Simulation summary

[r²SCAN] NbCo4Ge6 (I-42m): density = 7.992 g/cm³, mean NN distance = 2.324 Å, a-axis lattice constant = 6.118 Å, unit-cell edge length c = 8.486 Å, average distance from the Nb site to its 16 nearest neighbors = 3.023 Å
[r²SCAN] Pb3Ge5 (R3m): density = 7.206 g/cm³, mean NN distance = 2.628 Å, a-axis lattice constant = 3.926 Å, unit-cell edge length c = 51.00 Å, average distance from the Pb site to its 4 nearest neighbors = 3.227 Å
[PBEsol] HfTaCoSi2 (No. 119): density = 10.27 g/cm³, mean NN distance = 2.471 Å, a-axis lattice constant = 3.758 Å, unit-cell edge length c = 10.87 Å, average distance from the Hf site to its 8 nearest neighbors = 2.891 Å
[r²SCAN] Ti8ZnC4 (No. 87): density = 4.732 g/cm³, mean NN distance = 2.162 Å, a-axis lattice constant = 10.57 Å, unit-cell edge length c = 3.115 Å, average distance from the Zn site to its 10 nearest neighbors = 2.990 Å